DFT results

When tetragonal Ge1 Hf2 O8 Si1 in I-4, No. 82 is calculated with GGA-PBE (remark: doubtful), the hole mass (harmonic mean over directions) is 1.497 m_e. We ran PBE+D3 on orthorhombic Al1 As2 Ga1 In2 P2 in Pmm2, No. 25 (2 + 2 superlattice) and found that its hole mass (harmonic mean over directions) is 0.153 m_e.